isolated Mo adatom on Mo(110) with 0.25 ML of In substituted into the surface layer
functional: transition-state theory on r2SCAN+rVV10
remark: not checked against measurements; the added element's arrangement is assumed
surface-diffusion hop rate per path, lowest-barrier direction, 25 °C: 4.1e-16 s⁻¹
surface-diffusion hop rate per path, lowest-barrier direction, 100 °C: 2.3e-10 s⁻¹
surface-diffusion hop rate per path, lowest-barrier direction, 250 °C: 0.00080 s⁻¹
surface-diffusion hop rate per path, lowest-barrier direction, 400 °C: 3.4 s⁻¹

single adatom of Mo on Ru(0001) with one quarter of its top-layer sites taken by Cu
functional: transition-state theory on RPBE with r2SCAN+rVV10's prefactor
remark: not checked against measurements; the added element's arrangement is assumed
surface-diffusion hop rate per path, lowest-barrier direction, 25 °C: 1.9e-10 s⁻¹
surface-diffusion hop rate per path, lowest-barrier direction, 100 °C: 5.6e-06 s⁻¹
surface-diffusion hop rate per path, lowest-barrier direction, 250 °C: 0.69 s⁻¹
surface-diffusion hop rate per path, lowest-barrier direction, 400 °C: 460 s⁻¹